The reaction Hf(NMe2)4 → Hf(NMe2)3* + NMe2* (Hf(NMe2)4 = tetrakis(dimethylamido)hafnium) at a full inhibitor layer of trichloro(propyl)silane (bound by Si(nPr)Cl3 → SiC3H7* + 3 Cl*; 1.3 per nm²) on bare W(110) slab (1.48 nm² cell) was studied in rev-vdW-DF2//r2SCAN+rVV10 (remark: not checked against measurements; the inhibitors move aside, over an unknown barrier), where its reaction energy from the separated reactants to the adsorbed products equals -1.70 eV. Within r2SCAN+rVV10//rev-vdW-DF2, the reaction CH2C(C)CH2* → CH2C(C)CH* + H* on Si-terminated tetragonal MoSi2(112) (remark: not checked against measurements; the surface itself rearranges) is found to have a reaction energy at infinite separation of the adsorbed species of -0.31 eV.